According to SevenNet-0 (machine-learned potential), SnSi3(11-20) surface (P3m1) (H-capped slab of thickness 8.0 Å) has a surface energy relative to the bulk and H2 molecules of 0.027 J/m².
According to DFT-PBE, SnSi2(101) surface (I41/amd) (H-capped slab of thickness 8.0 Å) (remark: doubtful: it includes the strain energy of another functional's geometry) has a surface energy relative to the bulk and H2 molecules of 0.184 J/m².
At the MACE-MPA-0 (machine-learned potential) level, the (11-20) surface of SnSi2Ge3 (P3m1) (4.1 Å film, hydrogen-capped) shows a surface energy relative to the bulk and H2 molecules of 0.145 J/m².
At the vdW-DF-cx level, the (001) surface of GeSi2 (C2/m) (3.8 Å film, hydrogen-capped) (remark: doubtful: it includes the strain energy of another functional's geometry) shows a surface energy relative to the bulk and H2 molecules of 0.268 J/m².